DFT results

Within LDA, CuAu-ordered copper indium sulfide is found to have a lowest Γ-point phonon frequency excluding acoustic modes (imaginary reported as negative) of 68.00 cm^-1.